1. Bi3O4F (space group C2/c): DFT (r2SCAN) per-atom electron population of the occupied Bi(6s) states 1.7, occupied Bi 6s band centre relative to the VBM -8.23 eV, per-atom electron population of the occupied Bi(6p) states 1.4, occupied Bi 6p band centre relative to the VBM -3.54 eV, per-atom electron population of the occupied O(2p) states 5.0, occupied O 2p band centre relative to the VBM -2.54 eV
2. HfNi$_{9}$Sn$_{2}$ (space group P4/mmm): DFT (r2SCAN) per-atom electron population of the occupied Hf(5d) states 3.3, occupied Hf 5d band center relative to the Fermi level -3.08 eV, per-atom electron population of the occupied Ni(3d) states 8.9, occupied Ni 3d band center relative to the Fermi level -1.80 eV, per-atom electron population of the occupied Sn(5s) states 1.5, occupied Sn 5s band center relative to the Fermi level -8.57 eV
3. As$_{2}$Ba$_{2}$CuLi (space group P-6m2): r²SCAN+rVV10 per-atom electron population of the occupied Ba(5p) states 6.0, occupied Ba 5p band centre relative to the VBM -13.49 eV, per-atom electron population of the occupied Cu(3d) states 9.8, occupied Cu 3d band centre relative to the VBM -2.70 eV, per-atom electron population of the occupied As(4s) states 1.8, occupied As 4s band centre relative to the VBM -9.94 eV
4. Cu5AgAl2 (space group Pbam): DFT (r2SCAN) per-atom electron population of the occupied Cu(3d) states 9.8, occupied Cu 3d band center relative to the Fermi level -3.40 eV, per-atom electron population of the occupied Ag(4d) states 9.8, occupied Ag 4d band center relative to the Fermi level -5.94 eV, per-atom electron population of the occupied Al(3p) states 2.7, occupied Al 3p band center relative to the Fermi level -4.01 eV